{"compound": "alpha-quartz SiO2", "space_group": "P3_221, trigonal", "system": "defect pair of Ge incorporated on the Si sublattice and C incorporated on the Si sublattice, net spin 0 μB at charge 0 and 1 μB at charge -1", "method": "HISS", "remark": "one charge is never the lowest (negative U); one vibration describes it poorly; from an extrapolated curve; such barriers missed their lab check, and real ones can be far lower", "classical barrier to electron trapping by the defect in charge state 0, from configuration-coordinate curves [eV]": 0.28, "activation barrier for capture of an electron at charge 0, Marcus model [eV]": 0.21, "Marcus activation energy for hole capture by the defect in charge state -1 [eV]": 2.06}
{"compound": "HfZrO4", "space_group": "Pc, monoclinic", "system": "defect pair of an O vacancy and Si incorporated on the Hf sublattice, on the O site with 2 Hf + 1 Zr neighbours at a mean 2.11 Å, net spin 1 μB at charge +1 and 0 μB at charge 0, in a metastable form at charge +1", "method": "r2SCAN", "remark": "it has rearranged away from the named sites; one charge is never the lowest (negative U); the host also self-traps holes; such barriers missed their lab check, and real ones can be far lower", "classical hole capture barrier at charge 0 from the configuration coordinate diagram [eV]": 0.13, "Marcus activation energy for hole capture by the defect in charge state 0 [eV]": 0.08}
{"compound": "monoclinic HfO2", "system": "defect pair of La incorporated on the Hf sublattice and C incorporated on the O sublattice, on the O site with 3 Hf neighbours at a mean 2.08 Å, net spin 2 μB at charge +1 and 1 μB at charge 0, in a metastable form at charge 0", "method": "DD-r²SCAN", "remark": "it has rearranged away from the named sites; one charge is never the lowest (negative U); such barriers missed their lab check, and real ones can be far lower", "classical barrier to electron trapping by the defect in charge state +1, from configuration-coordinate curves [eV]": 1.37, "activation barrier for capture of an electron at charge +1, Marcus model [eV]": 0.68}
{"compound": "w-AlN", "system": "O at an interstitial site, net spin 0 μB at charge 0 and 1 μB at charge -1", "method": "HISS", "remark": "one charge is never the lowest (negative U); the carrier changes its orbital on the way; one vibration describes it poorly; such barriers missed their lab check, and real ones can be far lower", "classical hole capture barrier at charge -1 from the configuration coordinate diagram [eV]": 0.76}
{"compound": "wurtzite GaN", "system": "defect pair of O incorporated on the N sublattice and Li incorporated on the Ga sublattice, net spin 2 μB at charge +1 and 1 μB at charge 0", "method": "r2SCAN", "remark": "the carrier changes its orbital on the way; one charge would lose its carrier to a band; such barriers missed their lab check, and real ones can be far lower", "classical hole capture barrier at charge 0 from the configuration coordinate diagram [eV]": 0.12}
{"compound": "alpha-quartz GeO2", "system": "Ge vacancy, net spin 0 μB at charge -2 and 1 μB at charge -3, in a metastable form at charge -2", "method": "DD-r²SCAN", "remark": "a lower electronic state was found; one charge is never the lowest (negative U); an unsure charge correction; the carrier changes its orbital on the way; one vibration describes it poorly; such barriers missed their lab check, and real ones can be far lower", "classical hole capture barrier at charge -3 from the configuration coordinate diagram [eV]": 0.07}
{"compound": "bixbyite In2O3", "space_group": "Ia-3, cubic", "system": "Pd incorporated on the In sublattice, on the In site with 6 O neighbours at a mean 2.18 Å, net spin 0 μB at charge +1 and 1 μB at charge 0", "method": "HSE06", "remark": "the host also self-traps holes; such barriers missed their lab check, and real ones can be far lower", "classical hole capture barrier at charge 0 from the configuration coordinate diagram [eV]": 0.27}
{"compound": "β-Si3N4", "system": "defect pair of a N vacancy and P incorporated on the Si sublattice, on the N site with 3 Si neighbours at a mean 1.74 Å, net spin 0 μB at charge -2 and 1 μB at charge -3", "method": "DD-r²SCAN", "remark": "a lower electronic state was found; it has rearranged away from the named sites; such barriers missed their lab check, and real ones can be far lower", "classical barrier to electron trapping by the defect in charge state -2, from configuration-coordinate curves [eV]": 0.33, "activation barrier for capture of an electron at charge -2, Marcus model [eV]": 0.16}
{"compound": "β-Ga2O3", "space_group": "C2/m", "system": "S on O's site next to a vacancy of Ga, on the Ga site with 4 O neighbours at a mean 1.84 Å and the O site with 3 Ga neighbours at a mean 1.87 Å, net spin 0 μB at charge +3 and 1 μB at charge +2", "method": "DD-r²SCAN", "remark": "it has rearranged away from the named sites; the same atoms are lower as another defect; one charge is never the lowest (negative U); one vibration describes it poorly; from an extrapolated curve; such barriers missed their lab check, and real ones can be far lower", "classical barrier to electron trapping by the defect in charge state +3, from configuration-coordinate curves [eV]": 0.01, "activation barrier for capture of an electron at charge +3, Marcus model [eV]": 0.01}
{"compound": "α-Al2O3", "space_group": "R-3c", "system": "interstitial Al, net spin 1 μB at charge 0 and 0 μB at charge -1, in a metastable form at charge -1", "method": "r2SCAN", "remark": "the carrier changes its orbital on the way; such barriers missed their lab check, and real ones can be far lower", "classical barrier to electron trapping by the defect in charge state 0, from configuration-coordinate curves [eV]": 0.23}
{"compound": "zinc-blende GaAs", "space_group": "F-43m", "system": "Ir on Ga's site, net spin 2 μB at charge 0 and 3 μB at charge -1", "method": "HISS", "remark": "the spin is unsure; such barriers missed their lab check, and real ones can be far lower", "classical barrier to electron trapping by the defect in charge state 0, from configuration-coordinate curves [eV]": 0.73, "activation barrier for capture of an electron at charge 0, Marcus model [eV]": 0.70, "Marcus activation energy for hole capture by the defect in charge state -1 [eV]": 0.76}
{"compound": "diamond cubic Si", "system": "defect pair of Cl at an interstitial site and substitutional C, net spin 1 μB at charge 0 and 0 μB at charge -1, in a metastable form at charge 0", "method": "HSE06", "remark": "it has rearranged away from the named sites; such barriers missed their lab check, and real ones can be far lower", "classical barrier to electron trapping by the defect in charge state 0, from configuration-coordinate curves [eV]": 0.02, "activation barrier for capture of an electron at charge 0, Marcus model [eV]": 0.01, "Marcus activation energy for hole capture by the defect in charge state -1 [eV]": 0.59}